First-principles data

crystal  case  functional  remark  ²⁹Si a_iso [MHz]  b(²⁹Si) (A∥ = a + 2b) [MHz]
diamond cubic Si  pair made of a substitutional Al atom and a substitutional Zn atom, charge 0, spin 1/2, about Cs symmetry, nucleus: Si with 4 Si at 2.36 to 2.37 Å, 3.82 Å from the atom with the most spin, mean of 2 alike  DD-PBE0 on HSE06 geometries  the cell is far too small for this state; the isotropic part lacks core polarization  -3.92  -2.52